Calculated properties

ωB97M-V//ωB97X-D3(BJ) run on gaseous ZnH(NEt2), name: (diethylamido)hydridozinc (remark: not checked against measurements) finished: vertical ionization energy = 7.56 eV, adiabatic ionization energy = 7.35 eV
RPBE//r2SCAN+rVV10 run on Ir(111), with a quarter layer of O in fcc hollows (2×2), reaction Ru(EtCp)2 → C14H17Ru* + H* (dissociative adsorption), slab model with a 1.02 nm² lateral cell (remark: not checked against measurements) finished: adsorption energy before reaction (negative if bound) = 0.48 eV, reaction energy (from the separated reactants to the product) = 1.20 eV, reaction energy (from the separated reactants to the product, at the best site found) = 1.04 eV
rev-vdW-DF2 run on BH* → B* + H* on Mo(110) finished: B-H distance in the transition state (breaking bond) = 1.79 Å, magnitude of the transition state's imaginary frequency (rigid slab) = 798 cm-1, net Bader charge on the adsorbate in the transition state = -0.90 e, zero-point correction to the forward barrier = -0.06 eV
rev-vdW-DF2 run on α-cristobalite SiO2(101) with 4.9 single silanols per nm², band of the Hf-O stretch of OH bonded to Hf (the 3rd highest in wavenumber of 3 such; 2 modes per cell) at the reacting site before the step Hf-O-H* + SiCl4 → Hf-O-SiCl3* + HCl (earlier: HfCl4 binds at O-H and loses Cl as HCl, then H2O replaces the grafted group's Cl with OH, releasing HCl (three times)), 1.6 nm² cell finished: mean length of the stretching bonds = 2.024 Å